| Compound | Symmetry | Method | Mean distance from Au to its 14 nearest neighbours [Å] |
|---|---|---|---|
| V6Pd2CuAu | Amm2 | r²SCAN | 2.844 |